First-principles data

1. a-InGaZnO₄ at a low density of 5.24 g/cm³, O atom (bonded to 3 Ga; 3.68 Å from the defect) at an O vacancy (charge +2; the missing O was bonded to 1 Ga and 3 Zn; nearest metals Zn at 1.8 Å, Ga at 2.0 Å, Zn at 2.8 Å, Zn at 2.8 Å and In at 3.5 Å): r2SCAN meta-GGA (remark: not checked against measurements; a learned potential made the glass; includes a lasting rearrangement of the glass; without the cell's charged background, about 0.2 eV higher per unit of positive charge; with the core hole its sign may differ) initial-state O 1s core-level binding energy shift relative to the O average in the defect-free film 0.25 eV, initial-state chemical shift of the O 1s XPS binding energy from the same atom's defect-free value -0.09 eV